Simulation summary

Within DFT-PBEsol, orthorhombic LiFeF$_4$ in Cmmm, orthorhombic (-0.8% [100] uniaxial strain) is found to have a highest zone-centre vibration of the computed cell of 538.5 cm⁻¹, a largest spin moment on one atom of 3.907 μB, an energy relative to the unstrained cell of 0.344 meV/atom and a uniaxial stress, positive in tension of -1.283 GPa.
tetragonal PtMn in P4/mmm, tetragonal (under biaxial strain of +2.25% in the (110) plane) was studied in PET-OMat-S (machine-learned potential), where its highest zone-centre vibration of the computed cell equals 229.1 cm⁻¹.
monoclinic BeCdZnS$_3$ in Cm, monoclinic was studied in DFT (r2SCAN), where its highest zone-centre vibration of the computed cell equals 596.8 cm⁻¹.
Within DFT (r2SCAN), chalcopyrite BeSiAs$_2$ is found to have a highest zone-centre vibration of the computed cell of 555.1 cm⁻¹.
monoclinic Ba$_2$SnF$_8$ in C2/m, monoclinic was studied in r2SCAN+D3(BJ)-ATM, where its highest zone-centre vibration of the computed cell equals 597.8 cm⁻¹.
Within PET-OMat-S (machine-learned potential), tetragonal ordered Cd$_{0.5}$Hg$_{0.5}$TlCl in P$\bar{4}$m2, tetragonal is found to have a highest zone-centre vibration of the computed cell of 105.8 cm⁻¹ and an energy of mixing from HgTlCl and CdTlCl in the P4/nmm structure of -3.581 meV/atom.
Within DFT (r2SCAN), monoclinic CsLiTeBr$_4$Cl$_2$ in C2, monoclinic is found to have a highest zone-centre vibration of the computed cell of 273.6 cm⁻¹ and an energy of mixing from CsLiTeCl6 and CsLiTeBr6 in the P312 structure of -1.580 meV/atom.
Within DFT (r2SCAN), monoclinic Cs$_2$Mg$_2$CuAgSe$_4$ in C2/m, monoclinic is found to have a highest zone-centre vibration of the computed cell of 341.2 cm⁻¹.
Within MACE-MPA-0 (machine-learned potential), orthorhombic Mg$_4$BiSbAs$_2$O$_{12}$ in Amm2, orthorhombic is found to have a highest zone-centre vibration of the computed cell of 901.4 cm⁻¹.
Within DFT-PBEsol, tetragonal BeAu$_2$SiSe$_4$ in I$\bar{4}$2m, tetragonal is found to have a highest zone-centre vibration of the computed cell of 495.0 cm⁻¹.
Within PET-OMat-S (machine-learned potential), CsCl-type RuZr is found to have a highest zone-centre vibration of the computed cell of 218.4 cm⁻¹.
orthorhombic CsTlTaSI$_5$ in Imm2, orthorhombic was studied in DFT-PBEsol, where its highest zone-centre vibration of the computed cell equals 472.6 cm⁻¹.